crystal & space group & functional & remark & maximum zone-center phonon frequency (no LO-TO splitting) [cm-1] \\
\hline
C4H7NO4 & P21, No. 4 & r2SCAN+rVV10 & without LO-TO splitting & 3159 \\